compound  symmetry  method  remark  E<sub>mix</sub> (ref. TiO<sub>2</sub> and SiO<sub>2</sub>, both P42/mnm) [meV per atom]
TiSiO<sub>4</sub>  I4<sub>1</sub>md  LDA+U  doubtful: the cell and its end members may not have kept one structure  78.15